According to transition-state theory on r2SCAN+rVV10, the reaction O-H* + HfCl4 → O-HfCl3* + HCl at a full inhibitor layer of pivalic acid (bound by tBuCOOH + OH* → C5H9O2* + H2O; 3.3 per nm²) on amorphous HfO2 with 6.7 OH/nm² (1.19 nm² supercell, gas pressure 10 Pa) (remark: not checked against measurements; from a constrained structure, not a true saddle; one patch of a glass that a learned potential made; the inhibitors move aside, over an unknown barrier; the top is only an upper limit; the top may be a constrained point on the way into the layer; with estimated vibrations) has a log10 of the prefactor of the reaction from the adsorbed state in s⁻¹ (250 °C) of 11.4.